Simulation summary

Task: estimate the r2SCAN result for hexagonal Hf4C2SbS in P-6m2.
Answer: ρλ along the worst axis 60.4 ×10⁻¹⁶ Ω m²

Task: estimate the r2SCAN+rVV10 result for SbPO4 in P21/m.
Answer: elastic modulus c44 21.4 GPa, elastic modulus c55 29.8 GPa, elastic modulus c66 8.2 GPa, elastic modulus c15 5.8 GPa, elastic modulus c25 7.2 GPa and elastic modulus c35 -0.8 GPa

Q: What does r2SCAN give for orthorhombic Sr4Pt3P in Pmm2?
A: The atomic volume is 26.8 Å³ per atom.

Task: estimate the r2SCAN result for VNi2Pt8 in C2/m.
Answer: V magnetic moment -1.30 μB and Ni magnetic moment 0.96 μB

Task: estimate the r2SCAN result for orthorhombic LuTaB4 in Immm.
Answer: atomic volume 9.8 Å³ per atom

Q: What does r2SCAN give for monoclinic Cu5Si in Cm?
A: The average QTAIM atomic volume of Cu is 11.3 Å3 and the average QTAIM atomic volume of Si is 12.8 Å3.

Q: What does r2SCAN give for orthorhombic Ca2VN3 in Cmce?
A: The electron m* (∥ a) is 0.41 m₀, the electron effective mass me* along the c direction is 1.3 m₀ and the electron effective mass along the b axis is 4.5 m₀.

Q: What does r2SCAN give for tetragonal La2Pt3AuAl4 in P-4m2 (remark: metallic, and in good metals electrons carry most of the heat)?
A: The Pugh's ductility index (B/G) is 5.20, the vl is 3.92 km s⁻¹, the transverse acoustic velocity is 1.53 km s⁻¹, the Debye velocity is 1.74 km s⁻¹, the Debye characteristic temperature is 191 K and the minimum lattice contribution to the thermal conductivity is 0.53 W/mK.